Simulation summary

## HfNbMo₂Co₄Si₄ [#6]
PBE results
NbMoCo₂Si₂–HfMoCo₂Si₂ mixing energy (Pmn21 endmembers as reference): -0.741 meV atom⁻¹